DFT results

r2SCAN+U run on hollandite-type MnO2 finished: mean Bader effective charge QB of Mn = 2.03 e, mean Bader effective charge QB of O = -1.01 e